Computed values

| crystal | symmetry | case | method | remark | mean electron effective mass [electron masses] |
|---|---|---|---|---|---|
| InOCl (indium oxychloride) | Pmmn, #59 | two-dimensional (2D) nanosheet, N = 2 layers | PBE+D3 | - | 0.34 |
| MoPtSe6Sn | R3, #146 | two-dimensional (2D) nanosheet, N = 2 layers | r2SCAN+rVV10 | doubtful: the cells may differ in a second way, such as a distortion that only some of them made, so their differences needn't come from the stated change | 0.96 |
| Ge2N4Sn | P2_1/m, #11 | - | DFT-LDA | - | 0.20 |
| S2Se4Sn3 | Cm, #8 | - | r2SCAN+rVV10 | - | 0.30 |
| MoSeTe3W | Imm2, #44 | - | optB88-vdW | - | 0.75 |
| BaMoO8PbW | I-4, #82 | - | DFT (PBEsol) | - | 2.02 |
| 2H-molybdenum ditelluride | P6_3/mmc, #194 | two-dimensional (2D) nanosheet, N = 3 layers | GLLB-SC | - | 0.53 |
| ZrSn2Se5S | - | sheet | rSCAN | - | 0.56 |
| alpha-lithium antimonide | - | - | WC | - | 0.28 |
| brucite-type CdH2O2 | - | two-dimensional (2D) nanosheet, N = 4 layers | PBE+D3(BJ) | - | 0.29 |
| GeN4O2Si2Ti | P1, #1 | - | DFT (PBE) | - | 1.99 |
| SnGeSSe | Pmc21 | - | DFT (PBE) | - | 0.18 |
| B3Cs4GaSe12 | P1, #1 | - | DFT (PBE) | - | 1.11 |
| MoSeTe | R3m | - | r2SCAN meta-GGA | - | 0.59 |
| HgMg2SeTe3Zn | Aem2, #39 | - | PBEsol+D3(BJ) | - | 0.10 |
| K2Na2H4Se3S | Cm | - | mBJ | - | 0.72 |
| O4SeTeY4 | Cmmm, #65 | - | TASK | doubtful | 2.83 |
| WTe2 | R3m | - | DFT-LDA | - | 0.42 |
| Na3Ba3BiP2 | P-6 | - | r2SCAN meta-GGA | - | 0.27 |
| HfIn2O7Si | Cm, #8 | - | LAK | - | 0.41 |
| AgCu3O2 | R-3m, #166 | - | DFT-LDA | - | 0.95 |
| AlAsGaSb | Cm, #8 | - | DFT-LDA | - | 0.03 |
| MoO9TeW | P3m1, #156 | - | DFT (PBEsol) | - | 0.58 |
| CKLaO6Si | Pmn2_1, #31 | - | PBE+D3(BJ) | - | 0.62 |